According to Boltzmann equation in PET-OMat, on a structure that the potential relaxed and DFT didn't, tetragonal Ti2Co3CuGa2 (#132) (temperature: 300) (remark: without scattering by electrons or spins; metallic, and in good metals electrons carry most of the heat; the lattice part leaves out scattering by electrons, so may be too high) has a MLIP-based phonon thermal conductivity in the b direction at 300 K from Boltzmann transport theory of 9.64 W m⁻¹ K⁻¹ and a lattice thermal conductivity κL in the c direction at 300 K from the phonon BTE with a machine learning interatomic potential of 11.25 W m⁻¹ K⁻¹.